DFT results

1. AgV$_{3}$Hf$_{2}$ (R$\bar{3}$m, No. 166): GGA-PBEsol (remark: without LO-TO splitting) top optical phonon 310 cm-1
2. NbTaAsP (Pc, No. 7), +1% biaxial strain in the (010) plane: SOGGA (remark: without LO-TO splitting) top optical phonon 378 cm-1